1. Sc$_6$Pt$_5$ [I4/mmm]: r²SCAN+rVV10 (remark: the magnetic order is undecided) largest atom-resolved magnetic moment 0.37 Bohr magnetons, magnetization 0.00 T, absolute value of the spin polarization at E$_F$ 0.00 %, energy of the lowest non-ferromagnetic order relative to the ferromagnetic state -2 meV per magnetic atom
2. arsenopyrite-type RuSbTe [P2$_1$/c]: r²SCANh total magnetic moment per atom 0.0 μ_B/atom
3. CaLa$_4$N$_4$ [I4/m], (310) surface: r2SCAN surface energy σ 0.6 J m⁻²
4. Co$_2$Al$_2$Si [P-3m1], (0001) surface: the study of adsorption in HSE06+D4 (starting from r²SCAN's structures) ΔE_O* (HSE06+D4) -1.20 eV